Computed values

Q: What does DFT-PBE give for the (100) ordered Ga0.8Al0.2As surface [Imm2] (4.0 Å slab)?
A: The electron affinity is 3.62 eV.

Q: What does BLYP give for a 2D sheet of BN?
A: The ionization energy is 5.51 eV.

Q: What does DFT-PBE give for the (110) surface of MnPtSb [F-43m] (6.6 Å film) (remark: doubtful)?
A: The density of states within about 0.2 eV of the Fermi level is 0.345 states/eV per atom and the spin polarisation near the Fermi level is 40.41 %.

Task: estimate the DFT-PBE result for the (001) surface of Ta [Im-3m] (9.8 Å film) (remark: doubtful: it includes the strain energy of another functional's geometry).
Answer: surface energy 2.51 J/m²
Experimentally, Ta (bcc, Im-3m) has a mean surface energy of 2.9 J/m² (value for 0 K).